## ordered InP₀.₂₅Sb₀.₇₅ [No. 121]
SOGGA results
G_Hill: 22.58 GPa
Young's modulus (Voigt–Reuss–Hill average): 58.76 GPa
C11: 69.52 GPa
C12: 39.06 GPa
C13: 39.27 GPa
C33: 68.57 GPa

## Al₄Co₂Ir [No. 166], lattice parameters set to Co₂NiAl₄ values
LAK results
DOS within ~0.2 eV of EF: 0.561 states/eV per atom